BaLaAuTe2S (Cmcm), electrons by r2SCAN + SOC (remark: The undoped crystal's own electrons and holes change the coefficient by 10 μV/K or more up to 10¹⁸ per cm³ at 900 K, and the second set's often at heavier doping and lower temperature too. Those values hang on the gap, and on giving electrons and holes the same relaxation time. r2SCAN usually makes a gap too narrow) → maximum power factor divided by relaxation time at 300 K 5.5 ×10¹⁰ W/(m K² s), maximum power factor divided by relaxation time at 600 K 17 ×10¹⁰ W/(m K² s), maximum power factor divided by relaxation time at 900 K 30 ×10¹⁰ W/(m K² s)
chalcopyrite AlGaAs2, n-type carriers by HSE06 + SOC → maximum power factor divided by relaxation time at 300 K 18 ×10¹⁰ W/(m K² s), maximum power factor divided by relaxation time at 600 K 62 ×10¹⁰ W/(m K² s), maximum power factor divided by relaxation time at 900 K 120 ×10¹⁰ W/(m K² s)